DFT results

cubic BAs [F-43m], P on B's site, neutral, 1e20 defects/cm³ by HSE06 (partly with r2SCAN force constants) + T-matrix and Boltzmann transport (remark: the same calculation in r2SCAN missed its lab check; rough, as its electronic state depends on the k-points; the force constants are rough) => mode-averaged phonon-defect scattering rate at ν = 1.5 THz 12 ns⁻¹, mode-averaged phonon-defect scattering rate at ν = 2 THz 280 ns⁻¹, mode-averaged phonon-defect scattering rate at ν = 3 THz 150 ns⁻¹, mode-averaged phonon-defect scattering rate at ν = 4 THz 76 ns⁻¹, mode-averaged phonon-defect scattering rate at ν = 6 THz 69 ns⁻¹, mode-averaged phonon-defect scattering rate at ν = 8 THz 67 ns⁻¹
c-BN, As substituting for N (As_N), charge +2, no free-carrier scattering, 1e20 defects/cm³ by HSE06 (partly with r2SCAN force constants) + T-matrix and Boltzmann transport (remark: the same calculation in r2SCAN missed its lab check on dopants that give free carriers; the defect's scattering is probably a little low; rough, as its electronic state depends on the k-points; the force constants are rough) => mode-averaged phonon-defect scattering rate at ν = 3 THz 1.3 ns⁻¹, mode-averaged phonon-defect scattering rate at ν = 4 THz 5.6 ns⁻¹, mode-averaged phonon-defect scattering rate at ν = 6 THz 210 ns⁻¹, mode-averaged phonon-defect scattering rate at ν = 8 THz 450 ns⁻¹, mode-averaged phonon-defect scattering rate at ν = 12 THz 180 ns⁻¹, mode-averaged phonon-defect scattering rate at ν = 16 THz 190 ns⁻¹
wurtzite AlN, Zr substituting for Al (Zr_Al), charge +1, no free-carrier scattering, 1e20 defects/cm³ by r2SCAN + T-matrix and Boltzmann transport (remark: this method missed its lab check on dopants that give free carriers; the defect's scattering is probably a little low) => mode-averaged phonon-defect scattering rate at ν = 2 THz 1.7 ns⁻¹, mode-averaged phonon-defect scattering rate at ν = 3 THz 20 ns⁻¹, mode-averaged phonon-defect scattering rate at ν = 4 THz 230 ns⁻¹, mode-averaged phonon-defect scattering rate at ν = 6 THz 140 ns⁻¹, mode-averaged phonon-defect scattering rate at ν = 8 THz 82 ns⁻¹, mode-averaged phonon-defect scattering rate at ν = 12 THz 63 ns⁻¹
4H-SiC, Fe interstitial (Feᵢ), 4H polytype, charge +2, no free-carrier scattering, 1e20 defects/cm³ by r2SCAN + T-matrix and Boltzmann transport (remark: this method missed its lab check on dopants that give free carriers; the defect's scattering is probably a little low) => mode-averaged phonon-defect scattering rate at ν = 2 THz 0.33 ns⁻¹, mode-averaged phonon-defect scattering rate at ν = 3 THz 1.8 ns⁻¹, mode-averaged phonon-defect scattering rate at ν = 4 THz 6.4 ns⁻¹, mode-averaged phonon-defect scattering rate at ν = 6 THz 40 ns⁻¹, mode-averaged phonon-defect scattering rate at ν = 8 THz 130 ns⁻¹, mode-averaged phonon-defect scattering rate at ν = 12 THz 120 ns⁻¹
ZnInGaO4 [R3m], B on Ga's site, ordered model, neutral, 1e20 defects/cm³ by PBEsol (partly with r2SCAN force constants) + T-matrix and Boltzmann transport (remark: the same calculation in r2SCAN missed its lab check; the real, disordered material conducts heat much less well) => mode-averaged phonon-defect scattering rate at ν = 0.5 THz 0.026 ns⁻¹, mode-averaged phonon-defect scattering rate at ν = 1 THz 0.33 ns⁻¹, mode-averaged phonon-defect scattering rate at ν = 1.5 THz 2.0 ns⁻¹, mode-averaged phonon-defect scattering rate at ν = 2 THz 12 ns⁻¹, mode-averaged phonon-defect scattering rate at ν = 3 THz 59 ns⁻¹, mode-averaged phonon-defect scattering rate at ν = 4 THz 78 ns⁻¹
B3 AlP, O substituting for P (O_P), charge -1, O relaxed off the site, no free-carrier scattering, 1e20 defects/cm³ by HSE06 (partly with r2SCAN force constants) + T-matrix and Boltzmann transport (remark: the same calculation in r2SCAN missed its lab check on dopants that give free carriers; the defect's scattering is probably a little low) => mode-averaged phonon-defect scattering rate at ν = 1 THz 0.25 ns⁻¹, mode-averaged phonon-defect scattering rate at ν = 1.5 THz 1.4 ns⁻¹, mode-averaged phonon-defect scattering rate at ν = 2 THz 5.6 ns⁻¹, mode-averaged phonon-defect scattering rate at ν = 3 THz 60 ns⁻¹, mode-averaged phonon-defect scattering rate at ν = 4 THz 99 ns⁻¹, mode-averaged phonon-defect scattering rate at ν = 6 THz 130 ns⁻¹
wurtzite GaN [P63mc], interstitial H, charge -1, no free-carrier scattering, 1e20 defects/cm³ by r2SCAN + T-matrix and Boltzmann transport (remark: this method missed its lab check on dopants that give free carriers; the defect's scattering is probably a little low) => mode-averaged phonon-defect scattering rate at ν = 1 THz 0.062 ns⁻¹, mode-averaged phonon-defect scattering rate at ν = 1.5 THz 0.31 ns⁻¹, mode-averaged phonon-defect scattering rate at ν = 2 THz 1.0 ns⁻¹, mode-averaged phonon-defect scattering rate at ν = 3 THz 7.3 ns⁻¹, mode-averaged phonon-defect scattering rate at ν = 4 THz 56 ns⁻¹, mode-averaged phonon-defect scattering rate at ν = 6 THz 29 ns⁻¹
zincblende Ge₀.₅Si₀.₅, Mg substituting for Ge (Mg_Ge), ordered model, neutral, 2 unpaired electrons, 1e20 defects/cm³ by HSE06 (partly with r2SCAN force constants) + T-matrix and Boltzmann transport (remark: the same calculation in r2SCAN missed its lab check; leaves out scattering by the defect's spin or reorientation; the change in the bonds probably reaches beyond the atoms calculated; rough, as its electronic state depends on the k-points; the real, disordered material conducts heat much less well) => mode-averaged phonon-defect scattering rate at ν = 0.5 THz 0.057 ns⁻¹, mode-averaged phonon-defect scattering rate at ν = 1 THz 1.0 ns⁻¹, mode-averaged phonon-defect scattering rate at ν = 1.5 THz 6.4 ns⁻¹, mode-averaged phonon-defect scattering rate at ν = 2 THz 40 ns⁻¹, mode-averaged phonon-defect scattering rate at ν = 3 THz 110 ns⁻¹, mode-averaged phonon-defect scattering rate at ν = 4 THz 74 ns⁻¹
C [Fd-3m], Br on C's site, charge +1, no free-carrier scattering, 1e20 defects/cm³ by PBEsol (partly with r2SCAN force constants) + T-matrix and Boltzmann transport (remark: the same calculation in r2SCAN missed its lab check on dopants that give free carriers; from a small supercell, whose images affect the defect strongly; the force constants are rough) => mode-averaged phonon-defect scattering rate at ν = 4 THz 5.2 ns⁻¹, mode-averaged phonon-defect scattering rate at ν = 6 THz 160 ns⁻¹, mode-averaged phonon-defect scattering rate at ν = 8 THz 420 ns⁻¹, mode-averaged phonon-defect scattering rate at ν = 12 THz 120 ns⁻¹, mode-averaged phonon-defect scattering rate at ν = 16 THz 140 ns⁻¹, mode-averaged phonon-defect scattering rate at ν = 24 THz 130 ns⁻¹
wurtzite ZnO [P63mc], S on O's site, neutral, 1e20 defects/cm³ by PBEsol (partly with r2SCAN force constants) + T-matrix and Boltzmann transport (remark: the same calculation in r2SCAN missed its lab check; the longest shear waves are probably too slow) => mode-averaged phonon-defect scattering rate at ν = 0.5 THz 0.0085 ns⁻¹, mode-averaged phonon-defect scattering rate at ν = 1 THz 0.18 ns⁻¹
zincblende GaP, Cl substituting for P (Cl_P), charge +2, no free-carrier scattering, 1e20 defects/cm³ by r2SCAN + T-matrix and Boltzmann transport (remark: this method missed its lab check on dopants that give free carriers; the defect's scattering is probably a little low) => mode-averaged phonon-defect scattering rate at ν = 0.5 THz 0.027 ns⁻¹, mode-averaged phonon-defect scattering rate at ν = 1 THz 0.55 ns⁻¹, mode-averaged phonon-defect scattering rate at ν = 1.5 THz 4.7 ns⁻¹, mode-averaged phonon-defect scattering rate at ν = 2 THz 48 ns⁻¹, mode-averaged phonon-defect scattering rate at ν = 3 THz 45 ns⁻¹
α-Al₂O₃ [R-3c, no. 167], Ce substituting for Al (Ce_Al), charge +1, no free-carrier scattering, 1e20 defects/cm³ by PBEsol (partly with r2SCAN force constants) + T-matrix and Boltzmann transport (remark: the same calculation in r2SCAN missed its lab check on dopants that give free carriers; the defect's scattering is probably a little low) => mode-averaged phonon-defect scattering rate at ν = 2 THz 5.3 ns⁻¹, mode-averaged phonon-defect scattering rate at ν = 3 THz 260 ns⁻¹, mode-averaged phonon-defect scattering rate at ν = 4 THz 350 ns⁻¹, mode-averaged phonon-defect scattering rate at ν = 6 THz 130 ns⁻¹, mode-averaged phonon-defect scattering rate at ν = 8 THz 150 ns⁻¹, mode-averaged phonon-defect scattering rate at ν = 12 THz 180 ns⁻¹
zincblende GaAs [F-43m, no. 216], Ti substituting for Ga (Ti_Ga), charge +1, no free-carrier scattering, 1e20 defects/cm³ by HSE06 (partly with r2SCAN force constants) + T-matrix and Boltzmann transport (remark: the same calculation in r2SCAN missed its lab check on dopants that give free carriers; the defect's scattering is probably a little low; from a small supercell, whose images affect the defect strongly) => mode-averaged phonon-defect scattering rate at ν = 0.5 THz 0.053 ns⁻¹, mode-averaged phonon-defect scattering rate at ν = 1 THz 1.1 ns⁻¹, mode-averaged phonon-defect scattering rate at ν = 1.5 THz 8.1 ns⁻¹, mode-averaged phonon-defect scattering rate at ν = 2 THz 37 ns⁻¹, mode-averaged phonon-defect scattering rate at ν = 3 THz 39 ns⁻¹, mode-averaged phonon-defect scattering rate at ν = 4 THz 4.9 ns⁻¹
β-Si₃N₄ [P6₃/m, no. 176], Se substituting for N (Se_N), 2c (on the threefold axis) N site, charge +1, no free-carrier scattering, 1e20 defects/cm³ by r2SCAN + T-matrix and Boltzmann transport (remark: this method missed its lab check on dopants that give free carriers; the defect's scattering is probably a little low; this method makes the pure crystal's conductivity far too high) => mode-averaged phonon-defect scattering rate at ν = 2 THz 1.6 ns⁻¹, mode-averaged phonon-defect scattering rate at ν = 3 THz 32 ns⁻¹, mode-averaged phonon-defect scattering rate at ν = 4 THz 280 ns⁻¹, mode-averaged phonon-defect scattering rate at ν = 6 THz 130 ns⁻¹, mode-averaged phonon-defect scattering rate at ν = 8 THz 100 ns⁻¹, mode-averaged phonon-defect scattering rate at ν = 12 THz 110 ns⁻¹
zincblende BP, H substituting for P (H_P), neutral, H relaxed off the site, 1e20 defects/cm³ by PBEsol (partly with r2SCAN force constants) + T-matrix and Boltzmann transport (remark: the same calculation in r2SCAN missed its lab check; from a small supercell, whose images affect the defect strongly) => mode-averaged phonon-defect scattering rate at ν = 1.5 THz 0.29 ns⁻¹, mode-averaged phonon-defect scattering rate at ν = 2 THz 0.94 ns⁻¹, mode-averaged phonon-defect scattering rate at ν = 3 THz 5.5 ns⁻¹, mode-averaged phonon-defect scattering rate at ν = 4 THz 22 ns⁻¹, mode-averaged phonon-defect scattering rate at ν = 6 THz 170 ns⁻¹, mode-averaged phonon-defect scattering rate at ν = 8 THz 150 ns⁻¹
MgO [Fm-3m], vacancy on O's site, neutral, 1e20 defects/cm³ by PBEsol (partly with r2SCAN force constants) + T-matrix and Boltzmann transport (remark: the same calculation in r2SCAN missed its lab check; the change in the bonds probably reaches beyond the atoms calculated; a lower structure may have been missed; this charge state may not be the stable one) => mode-averaged phonon-defect scattering rate at ν = 2 THz 0.25 ns⁻¹, mode-averaged phonon-defect scattering rate at ν = 3 THz 1.1 ns⁻¹, mode-averaged phonon-defect scattering rate at ν = 4 THz 3.2 ns⁻¹, mode-averaged phonon-defect scattering rate at ν = 6 THz 17 ns⁻¹, mode-averaged phonon-defect scattering rate at ν = 8 THz 46 ns⁻¹, mode-averaged phonon-defect scattering rate at ν = 12 THz 54 ns⁻¹
bixbyite In₂O₃ [Ia-3, no. 206], Au substituting for In (Au_In), S6-symmetric In site, charge +2, no free-carrier scattering, 1e20 defects/cm³ by HSE06 (partly with r2SCAN force constants) + T-matrix and Boltzmann transport (remark: the same calculation in r2SCAN missed its lab check on dopants that give free carriers; the defect's scattering is probably a little low) => mode-averaged phonon-defect scattering rate at ν = 0.5 THz 0.037 ns⁻¹, mode-averaged phonon-defect scattering rate at ν = 1 THz 0.53 ns⁻¹, mode-averaged phonon-defect scattering rate at ν = 1.5 THz 2.5 ns⁻¹, mode-averaged phonon-defect scattering rate at ν = 2 THz 8.3 ns⁻¹, mode-averaged phonon-defect scattering rate at ν = 3 THz 28 ns⁻¹, mode-averaged phonon-defect scattering rate at ν = 4 THz 55 ns⁻¹
diamond cubic Si [Fd-3m, no. 227], N substitutional (N_Si), neutral, 1 unpaired electron, N relaxed off the site, 1e20 defects/cm³ by r2SCAN + T-matrix and Boltzmann transport (remark: this method missed its lab check; leaves out scattering by the defect's spin or reorientation) => mode-averaged phonon-defect scattering rate at ν = 1 THz 0.13 ns⁻¹, mode-averaged phonon-defect scattering rate at ν = 1.5 THz 0.71 ns⁻¹, mode-averaged phonon-defect scattering rate at ν = 2 THz 2.6 ns⁻¹, mode-averaged phonon-defect scattering rate at ν = 3 THz 29 ns⁻¹, mode-averaged phonon-defect scattering rate at ν = 4 THz 86 ns⁻¹, mode-averaged phonon-defect scattering rate at ν = 6 THz 130 ns⁻¹
zincblende GaSb [F-43m, no. 216], C substituting for Sb (C_Sb), charge -1, no free-carrier scattering, 1e20 defects/cm³ by HSE06 (partly with r2SCAN force constants) + T-matrix and Boltzmann transport (remark: the same calculation in r2SCAN missed its lab check on dopants that give free carriers; the defect's scattering is probably a little low) => mode-averaged phonon-defect scattering rate at ν = 0.5 THz 0.050 ns⁻¹, mode-averaged phonon-defect scattering rate at ν = 1 THz 1.0 ns⁻¹, mode-averaged phonon-defect scattering rate at ν = 1.5 THz 15 ns⁻¹, mode-averaged phonon-defect scattering rate at ν = 2 THz 78 ns⁻¹, mode-averaged phonon-defect scattering rate at ν = 3 THz 190 ns⁻¹
β-Ga2O3 [C2/m], interstitial H, charge +1, no free-carrier scattering, 1e20 defects/cm³ by HSE06 (partly with r2SCAN force constants) + T-matrix and Boltzmann transport (remark: the same calculation in r2SCAN missed its lab check on dopants that give free carriers; the defect's scattering is probably a little low) => mode-averaged phonon-defect scattering rate at ν = 1.5 THz 0.33 ns⁻¹, mode-averaged phonon-defect scattering rate at ν = 2 THz 1.4 ns⁻¹, mode-averaged phonon-defect scattering rate at ν = 3 THz 6.0 ns⁻¹, mode-averaged phonon-defect scattering rate at ν = 4 THz 38 ns⁻¹, mode-averaged phonon-defect scattering rate at ν = 6 THz 44 ns⁻¹
B3 AlSb, In substituting for Al (In_Al), neutral, 1e20 defects/cm³ by HSE06 (partly with r2SCAN force constants) + T-matrix and Boltzmann transport (remark: the same calculation in r2SCAN missed its lab check) => mode-averaged phonon-defect scattering rate at ν = 0.5 THz 0.041 ns⁻¹, mode-averaged phonon-defect scattering rate at ν = 1 THz 1.5 ns⁻¹, mode-averaged phonon-defect scattering rate at ν = 1.5 THz 75 ns⁻¹, mode-averaged phonon-defect scattering rate at ν = 2 THz 51 ns⁻¹, mode-averaged phonon-defect scattering rate at ν = 3 THz 27 ns⁻¹
B3 AlAs, Cu substituting for Al (Cu_Al), charge -2, no free-carrier scattering, 1e20 defects/cm³ by PBEsol (partly with r2SCAN force constants) + T-matrix and Boltzmann transport (remark: the same calculation in r2SCAN missed its lab check on dopants that give free carriers; the defect's scattering is probably a little low) => mode-averaged phonon-defect scattering rate at ν = 0.5 THz 0.015 ns⁻¹, mode-averaged phonon-defect scattering rate at ν = 1 THz 0.35 ns⁻¹, mode-averaged phonon-defect scattering rate at ν = 1.5 THz 5.3 ns⁻¹, mode-averaged phonon-defect scattering rate at ν = 2 THz 90 ns⁻¹, mode-averaged phonon-defect scattering rate at ν = 3 THz 53 ns⁻¹, mode-averaged phonon-defect scattering rate at ν = 4 THz 48 ns⁻¹
diamond-cubic Ge [Fd-3m, no. 227], Ru substitutional (Ru_Ge), neutral, 1e20 defects/cm³ by HSE06 (partly with r2SCAN force constants) + T-matrix and Boltzmann transport (remark: the same calculation in r2SCAN missed its lab check; from a small supercell, whose images affect the defect strongly) => mode-averaged phonon-defect scattering rate at ν = 0.5 THz 0.0099 ns⁻¹, mode-averaged phonon-defect scattering rate at ν = 1 THz 0.20 ns⁻¹, mode-averaged phonon-defect scattering rate at ν = 1.5 THz 1.8 ns⁻¹, mode-averaged phonon-defect scattering rate at ν = 2 THz 42 ns⁻¹, mode-averaged phonon-defect scattering rate at ν = 3 THz 47 ns⁻¹, mode-averaged phonon-defect scattering rate at ν = 4 THz 13 ns⁻¹
cubic InP [F-43m, no. 216], Re substituting for In (Re_In), neutral, 1e20 defects/cm³ by r2SCAN + T-matrix and Boltzmann transport (remark: this method missed its lab check) => mode-averaged phonon-defect scattering rate at ν = 0.5 THz 0.025 ns⁻¹, mode-averaged phonon-defect scattering rate at ν = 1 THz 0.42 ns⁻¹, mode-averaged phonon-defect scattering rate at ν = 1.5 THz 7.9 ns⁻¹, mode-averaged phonon-defect scattering rate at ν = 2 THz 36 ns⁻¹, mode-averaged phonon-defect scattering rate at ν = 3 THz 23 ns⁻¹